Computed values

Calculations on a 2D sheet of hexagonal ordered InSe0.5S0.5 [P6_3mc, hexagonal] (1 layer) with r²SCAN (remark: doubtful) yield an E_vac − E_CBM of 4.38 eV. With SevenNet-l3i5 (machine-learned potential), we obtain for monoclinic Sc2AlInN4 [Cm, monoclinic] a formation enthalpy of -1.13 eV per atom. With LDA, we obtain for monoclinic Zn2SnGeO6 [C2/m, monoclinic] a reciprocal of the direction-averaged inverse hole effective mass of 3.511 mₑ and a formation energy referenced to the C2/m phases of ZnSnO3 and ZnGeO3 of 2.123 meV per atom. Calculations on the (010) orthorhombic Ta3CN2 surface [Amm2, orthorhombic] (4.6 Å film) with PBE yield a work function Φ of 4.30 eV. Calculations on the (110) surface of IrInBi [F-43m] (4.6 Å film) with LDA yield a work function Φ of 4.56 eV. With PBE, we obtain for a (110)-oriented film of KF (potassium fluoride) (about 11 Å thick, with Na for the outermost K) an E_vac − E_CBM of 1.28 eV. Calculations on a neutral vacancy on the nitrogen sublattice (V(N)) (site 1 of 2) in phenacite-type germanium nitride (28-atom cell) with optB86b-vdW (remark: doubtful) yield a M_tot per cell of 0.480 μ_B and a maximum site-projected spin moment of 0.080 μ_B. Calculations on the (111) germanium-I surface (16.6 Å film, hydrogen-capped) with PBE yield an IP of 4.42 eV. Calculations on the (11-20) trigonal AlBN2 surface [P3m1, trigonal] (7.1 Å film) with PBE yield a calculated energy band gap of 2.48 eV. With PET-OMAD-S+D3(BJ) (machine-learned potential), we obtain for trigonal ZrAsBr [P3m1, trigonal] a frequency of the lowest Γ-point optical mode (negative values denote imaginary frequencies) of 111.5 cm^-1. Calculations on the (11-20) surface of MgZnO2 [P3m1] (8.2 Å film) with PBEsol yield an E_vac − E_CBM of 3.67 eV. With PBEsol, we obtain for the (11-20) surface of PdPtTe2 [P-3m1] (6.3 Å film) a D(E) averaged from about 0.2 eV below to about 0.2 eV above E_F of 0.463 states/eV per atom.